First-principles data

formula, symmetry, case, theory, remark, result
C, Fd-3m, "Co on C's site, charge -1, spin 1, about C3v symmetry, nucleus: C with 4 C at 1.52 to 1.55 Å, 3.91 Å from the atom with the most spin, mean of 6 alike", HSE, -, isotropic ¹³C hyperfine coupling constant 11.5 MHz; ¹³C anisotropic hyperfine parameter b (A∥ = a + 2b) 1.20 MHz; Voronoi spin population of the atom 0.018 electrons; s-orbital spin population in the atom's PAW sphere 0.003 electrons; atomic p spin population ρ_p (PAW sphere) 0.010 electrons
4H-SiC, P63mc, "Cl on C's site next to Mg on Si's site, 4H polytype, charge 0, spin 1/2, on the hexagonal site of C and the quasi-cubic site of Si, about C1 symmetry, nucleus: C with 4 Si at 1.88 to 1.90 Å, 4.39 Å from the atom with the most spin", r2SCAN on HSE06 geometries, in a test radical the isotropic part was over 25% off the all-electron value, isotropic ¹³C hyperfine coupling constant 24.2 MHz; ¹³C anisotropic hyperfine parameter b (A∥ = a + 2b) 1.52 MHz
α-Al2O3, -, "complex of C substituting for Al and Zn substituting for Al, charge +2, spin 1, about C1 symmetry, nucleus: C with 3 O at 1.28 to 1.30 Å, part of the defect, 2.81 Å from the atom with the most spin", HSE, -, isotropic ¹³C hyperfine coupling constant -0.05 MHz; ¹³C anisotropic hyperfine parameter b (A∥ = a + 2b) 0.53 MHz; Voronoi spin population of the atom 0.001 electrons